{"compound": "second intermediate in the aqueous cleavage of the Si-Si bond of Si(OSiH3)(SiH3)(OH)-SiH3 (a cluster model of silicon with oxygen) by HF2⁻", "system": "3 further explicit waters, etchant at 1 mol/L, associative path; at this point: with the bond broken and a new group on the center", "method": "ωB97M-V/SMD//B3LYP-D4", "IAO-derived charge of the silicon center [e]": 1.58, "IAO partial charge of the leaving silicon atom [e]": -0.21, "Wiberg bond index (WBI) for the new Si-F bond": 0.60}